Computed values

PBE predicts that InGaAl2O6 (R3) (-3.6% biaxial strain in the (0001) plane, other dimensions held) has a me* of 0.35 m0. B3LYP gives ScBi2GaO6 (R3) (-1% uniaxial strain along [0001]) a theoretical minimum vertical band gap of 4.781 eV. PBEsol predicts that ordered Sn1.5Ge0.5C (I-4m2) has an E_f of 0.71 eV/atom. r2SCAN predicts that AgLiTaNbO6 (R3) (remark: doubtful: it includes the strain energy of another functional's geometry) has an E_f of -2.53 eV/atom.